PBEsol predicts that Si: silicon with 2 Si and 1 Sn added, structure 3508f2 has an energy difference ΔE with respect to the starting configuration of 0.11 eV.